{"formula": "cubic ordered W0.5Mo0.5Cr2", "sg": "F-43m", "xc": "r²SCAN", "shear modulus G [GPa]": 68.4, "Young modulus [GPa]": 190, "lateral contraction ratio ν": 0.39, "ρ [g/cc]": 10.5, "bulk modulus of elasticity [GPa]": 284, "universal elastic anisotropy (AU)": 3.3}
{"formula": "hexagonal Hf5CoSn3", "sg": "P6_3/mcm", "case": "119Sn Mössbauer spectrum", "xc": "r²SCAN", "δIS (Sn, rel. to CaSnO3 or SnO2) [mm/s]": 1.64, "QS(Sn) [mm/s]": 1.01, "Vzz at the Sn nucleus [×10²¹ V/m²]": -10.9, "asymmetry parameter of the electric field gradient at Sn": 0.85}